DFT results

- AsSc₂Se (P4/mmm, #123): DFT (PBEsol) c13 26.78 GPa, c33 229.3 GPa, c44 41.78 GPa, ν_VRH 0.240, polycrystalline longitudinal sound velocity 5.778 km/s, polycrystalline shear wave velocity 3.378 km/s
- La₂PTe (P4/mmm, #123): DFT (PBEsol) c13 17.34 GPa, c33 180.6 GPa, c44 21.22 GPa, isotropically averaged Drude plasma energy 4.059 eV, unscreened plasma energy in the basal plane 4.090 eV, Drude plasma energy ħω_p along the c axis 3.997 eV
- Ag₂BeI₄ (I-42m, #121): DFT (PBEsol) c13 16.97 GPa, c33 27.08 GPa, c44 11.25 GPa, ν_VRH 0.326, polycrystalline longitudinal sound velocity 2.289 km/s, polycrystalline shear wave velocity 1.164 km/s
- ordered Rb₀.₅Cs₀.₅YS₂ (P-6m2, #187): DFT (PBEsol) c13 25.70 GPa, c33 87.05 GPa, c44 26.29 GPa, ν_VRH 0.249, polycrystalline longitudinal sound velocity 4.542 km/s, polycrystalline shear wave velocity 2.624 km/s
- Zr2CO (R-3m): DFT (PBEsol) c13 143.5 GPa, c33 328.5 GPa, c44 136.2 GPa, isotropically averaged Drude plasma energy 6.025 eV, unscreened plasma energy in the basal plane 6.810 eV, Drude plasma energy ħω_p along the c axis 4.017 eV
- AgAuZr₂ (I4/mmm, #139): DFT (PBEsol) c13 121.0 GPa, c33 197.3 GPa, c44 77.10 GPa, Drude plasma energy ħω_p along the c axis 5.975 eV, bulk resistivity × MFP, c direction 8.648 10⁻¹⁶ Ω m², ν_VRH 0.363
- CoBi (P63/mmc): DFT (PBEsol) c13 91.81 GPa, c33 199.6 GPa, c44 82.07 GPa, ν_VRH 0.291, polycrystalline longitudinal sound velocity 4.072 km/s, polycrystalline shear wave velocity 2.212 km/s
- BrFRb (I4/mmm, #139): DFT (PBEsol) c13 12.12 GPa, c33 66.63 GPa, c44 4.20 GPa, ν_VRH 0.325, polycrystalline longitudinal sound velocity 2.907 km/s, polycrystalline shear wave velocity 1.482 km/s
- ordered PbS₀.₂₅Se₀.₂₅Te₀.₅ (R3m, #160): DFT (PBEsol) c13 39.10 GPa, c33 70.53 GPa, c44 46.88 GPa, ν_VRH 0.260, polycrystalline longitudinal sound velocity 3.274 km/s, polycrystalline shear wave velocity 1.865 km/s
- ordered PdS₀.₅Se₀.₅ (P-4m2, #115): DFT (LDA) c13 114.2 GPa, c33 244.8 GPa, c44 10.46 GPa, ν_VRH 0.428, polycrystalline longitudinal sound velocity 4.385 km/s, polycrystalline shear wave velocity 1.551 km/s
- CdLaYZn (P4mm, #99): N12 c13 46.28 GPa, c33 69.76 GPa, c44 33.29 GPa, ν_VRH 0.315, polycrystalline longitudinal sound velocity 3.550 km/s, polycrystalline shear wave velocity 1.845 km/s
- Cu₂Mo (P6/mmm, #191): hybrid DFT (HSE06) c13 102.0 GPa, c33 441.1 GPa, c44 57.74 GPa, ν_VRH 0.309, polycrystalline longitudinal sound velocity 5.646 km/s, polycrystalline shear wave velocity 2.970 km/s
- ordered Ga₀.₈Al₀.₂P₀.₆As₀.₄ (R3m, #160): DFT (PBEsol) c13 38.19 GPa, c33 160.4 GPa, c44 41.79 GPa, ν_VRH 0.249, empirical Vickers hardness estimate 7.180 GPa, polycrystalline longitudinal sound velocity 5.749 km/s
- Mg3CdZn2Se6 (P3m1): DFT (PBEsol) c13 36.45 GPa, c33 90.33 GPa, c44 14.58 GPa, ν_VRH 0.351, polycrystalline longitudinal sound velocity 4.178 km/s, polycrystalline shear wave velocity 2.004 km/s
- HfIn2Ga (I-4m2): hybrid DFT (HSE06) c13 49.88 GPa, c33 156.5 GPa, c44 48.87 GPa, ν_VRH 0.266, polycrystalline longitudinal sound velocity 4.040 km/s, polycrystalline shear wave velocity 2.280 km/s
- BAl4As5 (I-4): DFT (PBEsol) c13 59.45 GPa, c33 127.9 GPa, c44 60.61 GPa, ν_VRH 0.255, empirical Vickers hardness estimate 7.187 GPa, polycrystalline longitudinal sound velocity 6.047 km/s